{"formula": "monoclinic Ir2AsO5", "sg": "C2/m", "xc": "r²SCAN+rVV10", "volume per atom [Å³/atom]": 11.4}
{"formula": "monoclinic Sr3Nb2O8", "sg": "C2/m", "case": "no spin", "xc": "r²SCANh", "volume per atom [Å³/atom]": 15.7}
{"formula": "rhombohedral Al2TiS4", "sg": "R3m", "xc": "r²SCAN+rVV10", "volume per atom [Å³/atom]": 18.1}
{"formula": "monoclinic Y5N4", "sg": "C2/c", "xc": "DFT (r2SCAN)", "volume per atom [Å³/atom]": 16.6}